First-principles data

| compound | symmetry | system | method | valence band maximum below the vacuum level [eV] |
|---|---|---|---|---|
| Mg5Zn2O7 | C2/m, #12 | (001) surface, film thickness 13.2 Å | GGA-PBE | 4.5 |